Computed values

compound & symmetry & case & theory & remark & result & experiment \\
\hline
MgPb4Se2S3 & Imm2, orthorhombic & - & r²SCAN & - & calculated bandgap 0.7 eV & - \\
VTa4TiC6 & P-3m1, trigonal & - & r²SCAN+D3(BJ)-ATM & - & density of states N(E) averaged over approximately EF ± 0.4 eV 0.341 states/eV per atom & - \\
As4Te3 & R-3m & at 1.5 GPa & r²SCAN+D3(BJ) & - & V/N 25 A^3/atom & - \\
Ca5VO6 & C2/m, monoclinic & uniaxial [010] strain of -2% & PBEsol+SOC & not the ground state & total magnetic moment per atom 0.2 Bohr magnetons per atom & - \\
AlP & P4_2/mnm, tetragonal & uniaxial [001] strain of +1.5% & r²SCAN & - & average lateral strain -0.476 % & - \\
SrScSb & I4/mmm, tetragonal & - & PBEsol+SOC & - & density of states N(E) averaged over approximately EF ± 0.2 eV 1.301 states/eV per atom & - \\
Ba2CN2BrCl & Cm, monoclinic & - & SG4 & - & VRH shear modulus G 11.23 GPa; E_VRH 30.52 GPa; max. Γ phonon freq. (computed cell) 2019 1/cm; formation energy referenced to the C2/m phases of Ba2CN2Br2 and Ba2CN2Cl2 5.523 meV atom⁻¹; Voigt-Reuss-Hill Poisson ratio ν_VRH 0.359; polycrystalline longitudinal elastic wave velocity vl 3.542 km/s & - \\
chalcopyrite ZnSnN2 & - & - & HSE06 & - & ΔHf 0.0 eV/atom & - \\
MgZn4S4Se & Imm2, orthorhombic & - & PBEsol & - & minimum optical phonon frequency ω_min at the Γ point (imaginary modes negative) 54.88 1/cm; average electronic part of the relative permittivity 5.881; Tr(κL)/3 at 300 K 12.57 W/m·K; isotropic average of the lattice thermal conductivity tensor at 300 K in the absence of isotopic disorder 13.05 W/m·K; n_avg (long-wavelength limit, mean over directions) 2.425 & - \\
Na3BiS4 & I-42m, tetragonal & same cell size and shape as Ag3BiS4 & evGW@r²SCAN & - & calculated min. direct gap 3.870 eV & - \\
Ca4AuZn & P4/mmm & - & PBEsol & - & ρ0λ within the basal plane 14.34 10⁻¹⁶ Ω m²; ρλ along the c-axis 15.43 10⁻¹⁶ Ω m²; Voigt-Reuss-Hill Poisson ratio ν_VRH 0.252; polycrystalline longitudinal elastic wave velocity vl 3.623 km/s; isotropic aggregate VS 2.085 km/s; Debye temperature from elastic constants 225.3 K & - \\
Hg3ZnTe4 & Pm, monoclinic & - & AM05 & doubtful: it includes the strain energy of another functional's geometry & ΔHf -0.2 eV/atom & - \\
CdSe & R3m & on the lattice of CdS & PBEsol & - & calculated bandgap 0.8 eV & unstrained CdSe (hexagonal, P63mc): band gap 1.75 eV (293 K) \\
LaIn3Cu4O8 & R-3m, rhombohedral & - & PBEsol & - & bulk modulus 125 GPa & - \\
RbKF2 & R-3m & - & r²SCAN & without LO-TO splitting & maximum zone-center phonon frequency (no LO-TO splitting) 254 1/cm & - \\
SnPtS2Se2 & C2/m, monoclinic & uniaxial [001] strain of +0.8% & rVV10 & - & minimum optical phonon frequency ω_min at the Γ point (imaginary modes negative) 78.38 1/cm & - \\